- orthorhombic Ba3ReN4F [Pnma], nonmagnetic calculation: r²SCAN+rVV10 E_f -1.58 eV per atom
- monoclinic PbGa4O8 [C2/m]: r²SCAN+rVV10 E_f -1.85 eV per atom